Simulation summary

| compound | symmetry | functional | E_f [eV per atom] |
|---|---|---|---|
| Ba3ScTi2O8 | P-3m1 | r2SCAN+U | -3.30 |
| Li6Mn2O7 | P-1 | r2SCAN+U | -2.13 |
| orthorhombic Ga2Zn3Mg8 | Cmmm | r²SCAN | -0.06 |
| tetragonal Ga4AuPt3Y2 | P-4m2 | r²SCAN | -0.94 |